Computed values

When MnIn31P32 (P-43m) is calculated with DFT (r2SCAN), the cell volume per atom is 25.6 Å³/atom.

When Nb2Au3 (I4/mmm) is calculated with DFT (r2SCAN), the cell volume per atom is 17.4 Å³/atom.

When La2YAs2 (P4/mbm) is calculated with DFT (r2SCAN), the cell volume per atom is 27.5 Å³/atom.

We ran r²SCAN+rVV10 on AgCdGaSe3 (Cm) and found that its cell volume per atom is 25.8 Å³/atom.

We ran HSEsol on ordered Hg0.25Cd0.75O (Pmn21) and found that its cell volume per atom is 16.1 Å³/atom.

When Ag8Mg3Ga4MoF28 (Pm) is calculated with DFT (r2SCAN), the cell volume per atom is 13.1 Å³/atom.

We ran DFT (r2SCAN) on FeRu (Pm-3m) and found that its cell volume per atom is 13.0 Å³/atom.

We ran r²SCANh on La3InO6 (Cmc21) and found that its cell volume per atom is 16.4 Å³/atom.